DFT results

crystal, symmetry, theory, result
Fe2PdO6, "P312, no. 149", r2SCAN+U, mass density 5.80 g/cm³
SrBiO2I, "I4mm, no. 107", r2SCAN+rVV10, mass density 6.71 g/cm³; energy above the lowest-energy combination of other phases 51 meV atom⁻¹; E_coh per atom 4.31 eV per atom
Ca2ThI6, "P-3m1, no. 164", r2SCAN+rVV10, mass density 5.15 g/cm³; energy above the lowest-energy combination of other phases 32 meV atom⁻¹; E_coh per atom 3.78 eV per atom
LaCo2, "R3m, no. 160", DFT-r2SCAN, mass density 8.48 g/cm³; E_coh per atom 4.39 eV per atom; Fermi-level density of states 0.58 per eV per atom